Calculated properties

Ca3LaAu4 (Im-3m, #229) by r2SCAN → La 5d orbital occupancy per atom 2.7, lanthanum 5d band centre (filled states only, Fermi level at zero) -2.54 eV, La 4f orbital occupancy per atom 0.2, lanthanum 4f band centre (filled states only, Fermi level at zero) -2.36 eV, Au 5d orbital occupancy per atom 9.7, gold 5d band centre (filled states only, Fermi level at zero) -4.79 eV
C22H16F6N4O8S2U (P-1, #2) by r²SCAN+rVV10 → U 5f orbital occupancy per atom 2.7, centroid of the occupied U 5f PDOS (E_VBM = 0) -2.11 eV, C 2p orbital occupancy per atom 2.7, centroid of the occupied C 2p PDOS (E_VBM = 0) -4.99 eV, O 2p orbital occupancy per atom 4.7, centroid of the occupied O 2p PDOS (E_VBM = 0) -3.22 eV
ScCo2Zn4 (I4/mmm, #139) by r2SCAN → average QTAIM charge of Sc 1.55 e, average QTAIM charge of Co -0.17 e, average QTAIM charge of Zn -0.30 e
CoMn3(PO4)4 (Pm, #6) by r²SCAN+U → formation energy from the elements -2.22 eV per atom
Rh2CrGa (P4/mmm, #123) by r2SCAN → 4d-projected local density of states at the Fermi level per eV per rhodium atom 0.65, 3d-projected local density of states at the Fermi level per eV per chromium atom 0.73, 4s-projected local density of states at the Fermi level per eV per gallium atom 0.016, 4p-projected local density of states at the Fermi level per eV per gallium atom 0.059
Mn(AsF6)2 (I-42d) by r²SCAN+U → electron band mass 0.93 m₀
Pd6BeSb2 (P-62m) by r2SCAN → unscreened Drude plasma energy 4.21 eV, lowest bulk plasmon energy 16.62 eV, fraction of incident sunlight absorbed by an opaque specimen 41 %, light transmittance τv of a 10 nm layer 24 %, hyperbolic window width 0.00 eV, mean imaginary part of the interband dielectric function from 800 to 2500 nm 35
strontium chromate (Cmcm, #63) by r²SCAN shifted to the HSE06 gap → index of refraction along a at a wavelength of 589 nm 2.00, b-axis refractive index at 589 nm 2.09, refractive index nc at 589 nm 2.00; vs experimental value: SrCrO4 (P21/c): refractive index 2.01
Sc3Mg5 (Cmmm) by r2SCAN → calculated electronic band gap 0.00 eV
Zr3Zn (P4/mmm) by r2SCAN → bulk modulus B 100 GPa
KBiHgS3 (P2_1/m, #11) by r²SCAN+rVV10 → calculated electronic band gap 2.00 eV
LaHfRh2 (Cmcm, #63) by r2SCAN → CIELAB lightness 75, redness (a*) 3, color parameter b* 5, C* value in CIELAB color space 6